Calculated properties

formula  space group  method  remark  energy of mixing from RuB2 and RuC2 in the Pmmn structure [meV/atom]
orthorhombic Ru2BC3  #42  LDA  doubtful: the cell and its end members may not have kept one structure  79.38